First-principles data

We ran r2SCAN on HSE06 geometries on the hydrogen–zinc complex (H_i–Zn_Si) in Si-I (charge 0, spin 1/2, about C1 symmetry, nucleus: Si with 4 Si at 2.36 to 2.37 Å, 6.01 Å from the atom with the most spin) (remark: probably depends on the cell's size) and found that its net spin within the atom's Voronoi cell is 0.029 electrons.

When the gas-phase reaction Si(CH3)3(NHSi(CH3)3) + SiH(OSiH3)3 → Si(CH3)3(Si(OSiH3)3) + Si(CH3)3(NH2) (second reactant: a molecular model of a hydride; surface modeled: silica) is calculated with transition-state theory with Eckart tunneling on r2SCAN-D4//ωB97X-D3(BJ) (remark: not checked against measurements), the base-10 logarithm of the limiting high-pressure rate constant k_∞ in cm³ molecule⁻¹ s⁻¹ at 100 °C is -47.3, the base-10 logarithm of the limiting high-pressure rate constant k_∞ in cm³ molecule⁻¹ s⁻¹ at 200 °C is -40.9, the base-10 logarithm of the limiting high-pressure rate constant k_∞ in cm³ molecule⁻¹ s⁻¹ at 300 °C is -36.6 and the base-10 logarithm of the limiting high-pressure rate constant k_∞ in cm³ molecule⁻¹ s⁻¹ at 400 °C is -33.7.

We ran r2SCAN+rVV10 on the 180° wall between polar domains on the (21-30) plane of wurtzite ZnS (kinked IDB*, kink spacing 2½ cells, migrating by kink motion, -2% biaxial strain perpendicular to the polar axis) (remark: not checked against measurements) and found that its domain-wall energy is 229.6 mJ/m², its barrier to domain-wall propagation by one step, whole wall moving together is 102.4 mJ/m², its zero-barrier field for rigid domain-wall motion at 0 K is 25 MV/cm and its polarization change across the domain wall is 136.1 μC/cm².

When the electron-induced loss of a singly charged fluorine cation from gas-phase BF2(OH) leaving neutral BF(OH) and 2 free electrons is calculated with r2SCAN-D4//ωB97X-D3(BJ) (remark: not checked against measurements), the thermochemical threshold E_th(0 K) is 24.60 eV.

We ran transition-state theory on rev-vdW-DF2//r2SCAN+rVV10 on the reaction O-H* + Si(OEt)4 → O-Si(OEt)3* + EtOH (first ligand exchange) on α-cristobalite SiO2(101) surface with a single-silanol density of 4.9 nm⁻² (1.63 nm² supercell) (remark: r2SCAN+rVV10 missed its lab check on barriers) and found that its log10 of the rate coefficient in s⁻¹ for crossing the barrier out of the adsorbed state at 100 °C is -3.4, its log10 of the rate coefficient in s⁻¹ for crossing the barrier out of the adsorbed state at 200 °C is -0.1, its log10 of the rate coefficient in s⁻¹ for crossing the barrier out of the adsorbed state at 300 °C is 2.1 and its log10 of the rate coefficient in s⁻¹ for crossing the barrier out of the adsorbed state at 400 °C is 3.6.

When the oxygen–aluminum complex (O_i–Al_Zn) in InGaZnO4 (#10) (Ga and Zn ordered in rows, charge 0, spin 1/2, about C1 symmetry, nucleus: Al with 5 O at 1.79 to 1.87 Å, part of the defect, 1.79 Å from the atom with the most spin) is calculated with DD-PBE0 on HSE06 geometries (remark: this charge is never the stable one; the isotropic part lacks core polarization), the ²⁷Al Fermi contact coupling A_iso is -29.1 MHz and the ²⁷Al anisotropic hyperfine constant b (A∥ = a + 2b) is -0.88 MHz.

We ran r2SCAN on an O atom (bonded to 4 In; to 3 In without the defect; 3.54 Å from the defect) at an O vacancy holding one H (charge -1; as H on metal; the missing O was bonded to 3 In and 1 Ga; nearest metals Ga at 1.3 Å, In at 1.7 Å, In at 2.6 Å, In at 2.6 Å and In at 3.7 Å) in non-crystalline In-Ga oxide of metal composition In:Ga = 3:1 (remark: not checked against measurements; a learned potential made the glass; metals trap two of the electrons, and in HSE06 such forms are almost never as stable as charge +1; without the cell's charged background, about 0.2 eV higher per unit of positive charge; with the core hole its sign may differ) and found that its O 1s binding energy shift in the initial-state approximation, relative to the O mean in the pristine film is 0.15 eV and its initial-state O 1s core-level shift (CLS) from the same atom's binding energy in the pristine structure is 0.18 eV.

We ran HSE06 on an N atom (bonded to 3 Si at 1.64 to 1.80 Å; 2.9 Å from the defect's centre; 4.3 Å into the amorphous Si3N4 from the interface at the Ga face (0001) of GaN) at an N vacancy (charge +1; 5.1 Å into the amorphous Si3N4 from the interface at the Ga face (0001) of GaN) in a stack of GaN with Si3N4 films on its polar faces (remark: one small model of the interface; includes a wider rearrangement of the stack; atoms move off their sites) and found that its q_N (IAO, ground state) is -1.11 e.